compound & space group & functional & result \\
\hline
L21 GaMnRu2 & - & r2SCAN & rms group velocity of electrons at the Fermi energy 3.22 10⁵ m/s \\
RuMg2Y2 & I4/mmm & r2SCAN & rms group velocity of electrons at the Fermi energy 6.21 10⁵ m/s; intermediate plasma frequency ω_p normalized to the smallest ω_p 1.0 \\